According to r2SCAN on HSE06 geometries, a Ti_Hf-Ba_Hf pair in baddeleyite-type HfO₂ (charge -1, spin 1/2, about C1 symmetry) (remark: this charge is never the stable one) has a sum of Ba atomic spin populations of 0.01 electrons, a sum of Hf atomic spin populations of -0.02 electrons, a sum of O atomic spin populations of 1.01 electrons and a sum of Ti atomic spin populations of 0.00 electrons.